{"compound": "N on O's site near the interface of amorphous HfO2 on amorphous InGa3Zn2O8", "system": "0.6 Å into the amorphous InGa3Zn2O8 from interface 1, at a site bonded to 1 Ga + 1 Hf + 1 Zn", "method": "HSE06", "remark": "one site in one model; a metastable level; the glass itself may hold the carrier; includes a wider rearrangement of the stack; not converged with the cell's size; an unsure charge correction; this method missed its lab check", "thermodynamic transition level ε(+5/+4) relative to the valence band maximum of amorphous InGa3Zn2O8 [eV]": 2.67, "CTL (+5/+4) depth below the a-InGa3Zn2O8 CBM [eV]": 0.19, "thermodynamic transition level ε(+5/+4) relative to the valence band maximum of amorphous HfO2 [eV]": 2.13, "CTL (+5/+4) depth below the a-HfO2 CBM [eV]": 3.43}
{"compound": "V_O–N complex near the a-Al2O3/a-InGa3Zn2O8 interface", "system": "in the amorphous Al2O3, 5.2 Å away from interface 1", "method": "HISS", "remark": "one site in one model; a metastable level in HSE06; the defect moves or rebonds away from this site; includes a wider rearrangement of the stack; the same calculation in HSE06 missed its lab check", "thermodynamic transition level ε(+5/+4) relative to the valence band maximum of amorphous InGa3Zn2O8 [eV]": 2.63}